DFT results

DFT-r2SCAN run on ZnAl in No. 166 finished: density ρ = 5.05 g/cm3, energy relative to the most stable decomposition products = 32 meV/atom, cohesion energy = 2.50 eV atom⁻¹, density of states at the Fermi level = 0.32 per eV per atom
DFT-r2SCAN run on Ba₂Sc₁₂Pd₁₀CuSb₁₂S₂ in No. 25 finished: density ρ = 6.53 g/cm3, energy relative to the most stable decomposition products = 65 meV/atom, cohesion energy = 4.61 eV atom⁻¹
r2SCAN+rVV10 run on aluminum monophosphide in No. 61 finished: density ρ = 2.26 g/cm3, energy relative to the most stable decomposition products = 82 meV/atom, cohesion energy = 4.30 eV atom⁻¹; vs lab value: AlP (F-43m): cohesive energy = 4.26 eV per atom; AlP (cubic, F-43m): density = 2.4 g/cm³ (300 K)
DFT-r2SCAN run on NiPd₄Cu in No. 164 finished: density ρ = 10.94 g/cm3, energy relative to the most stable decomposition products = 11 meV/atom, cohesion energy = 4.20 eV atom⁻¹, density of states at the Fermi level = 0.55 per eV per atom
DFT-r2SCAN run on Ba₂AcZr₃AsO₈ in No. 99 finished: density ρ = 6.47 g/cm3, energy relative to the most stable decomposition products = 86 meV/atom, cohesion energy = 6.64 eV atom⁻¹
DFT-r2SCAN run on rock-salt scandium monosulphide in No. 225 finished: density ρ = 3.62 g/cm3, cohesion energy = 5.60 eV atom⁻¹, density of states at the Fermi level = 0.512 per eV per atom; vs lab value: density = 3.66 g/cm³ (NaCl type, 298 K)
DFT-r2SCAN run on Ni₇Pt₄Te in No. 123 finished: density ρ = 14.06 g/cm3, energy relative to the most stable decomposition products = 93 meV/atom, cohesion energy = 4.85 eV atom⁻¹, density of states at the Fermi level = 0.88 per eV per atom
DFT-r2SCAN run on LaMnTi₂O₆ in No. 26 finished: density ρ = 5.60 g/cm3, energy relative to the most stable decomposition products = 78 meV/atom, cohesion energy = 6.49 eV atom⁻¹, density of states at the Fermi level = 0.28 per eV per atom
DFT-r2SCAN run on KZr2V3O12 in R-3c finished: density ρ = 3.08 g/cm3, energy relative to the most stable decomposition products = -23 meV/atom, cohesion energy = 6.31 eV atom⁻¹
r2SCAN+rVV10 run on RbPt₃In₅Ga in No. 59 finished: density ρ = 8.99 g/cm3, energy relative to the most stable decomposition products = 59 meV/atom, cohesion energy = 4.02 eV atom⁻¹, density of states at the Fermi level = 0.37 per eV per atom
r2SCAN+rVV10 run on PbSi₂O₆ in No. 162 finished: density ρ = 6.88 g/cm3, energy relative to the most stable decomposition products = 34 meV/atom, cohesion energy = 5.66 eV atom⁻¹
optB86b-vdW run on CuIrTe₂ in No. 160 finished: density ρ = 9.23 g/cm3, energy relative to the most stable decomposition products = 155 meV/atom, density of states at the Fermi level = 0.43 per eV per atom
DFT-r2SCAN run on CsCoZr₃SiS₃ in No. 166 finished: density ρ = 5.32 g/cm3, energy relative to the most stable decomposition products = 108 meV/atom, cohesion energy = 5.37 eV atom⁻¹, density of states at the Fermi level = 0.32 per eV per atom
DFT-r2SCAN run on Ni₂RuRe₃O₁₁F in No. 38 finished: density ρ = 8.36 g/cm3, energy relative to the most stable decomposition products = 54 meV/atom, cohesion energy = 5.47 eV atom⁻¹, density of states at the Fermi level = 0.23 per eV per atom
DFT-r2SCAN run on dimanganese arsenide in No. 215 finished: density ρ = 6.37 g/cm3, energy relative to the most stable decomposition products = 25 meV/atom, cohesion energy = 3.45 eV atom⁻¹, density of states at the Fermi level = 0.41 per eV per atom
DFT-r2SCAN run on Sr₃Ge₂As₄ in No. 2 finished: density ρ = 4.75 g/cm3, cohesion energy = 3.64 eV atom⁻¹
DFT-r2SCAN run on CsThIr₄Ge₄ in No. 99 finished: density ρ = 10.72 g/cm3, energy relative to the most stable decomposition products = 122 meV/atom, cohesion energy = 5.55 eV atom⁻¹, density of states at the Fermi level = 0.61 per eV per atom
r2SCAN+D4 run on TaSe₅ in No. 63 finished: density ρ = 6.34 g/cm3, energy relative to the most stable decomposition products = 71 meV/atom, density of states at the Fermi level = 0.24 per eV per atom
DFT-r2SCAN run on KAu₃Te₄ in No. 223 finished: density ρ = 7.87 g/cm3, energy relative to the most stable decomposition products = 178 meV/atom, cohesion energy = 2.71 eV atom⁻¹, density of states at the Fermi level = 0.39 per eV per atom
r2SCAN+rVV10 run on Al₃BN₄ in No. 8 finished: density ρ = 3.32 g/cm3, energy relative to the most stable decomposition products = 251 meV/atom, cohesion energy = 5.95 eV atom⁻¹
DFT-r2SCAN run on ThPI in R-3m finished: density ρ = 6.02 g/cm3, energy relative to the most stable decomposition products = 71 meV/atom, cohesion energy = 5.00 eV atom⁻¹
r2SCAN+D4 run on Ra₂VO₂N₂H in No. 62 finished: density ρ = 7.09 g/cm3, energy relative to the most stable decomposition products = -43 meV/atom
DFT-r2SCAN run on TiNbO3(PO4) in P21 finished: density ρ = 4.11 g/cm3, energy relative to the most stable decomposition products = 51 meV/atom, cohesion energy = 6.27 eV atom⁻¹
DFT-r2SCAN run on CaGdPt2 in P4/mmm finished: density ρ = 11.36 g/cm3, energy relative to the most stable decomposition products = 33 meV/atom, cohesion energy = 5.47 eV atom⁻¹, density of states at the Fermi level = 0.38 per eV per atom